| compound | case | theory | remark | isotropic part of the ⁷⁵As hyperfine interaction [MHz] | ⁷⁵As anisotropic hyperfine constant b (A∥ = a + 2b) [MHz] |
|---|---|---|---|---|---|
| zinc-blende GaAs | gallium-on-arsenic antisite defect (GaAs), charge +1, spin 3/2, about Td symmetry, nucleus: As with 4 Ga at 2.45 to 2.46 Å, 6.94 Å from the atom with the most spin, mean of 12 alike | HSE06 hybrid DFT | the ground state is unsure; the isotropic part lacks core polarization; in a test radical the isotropic part was over 25% off the all-electron value | -0.56 | 0.56 |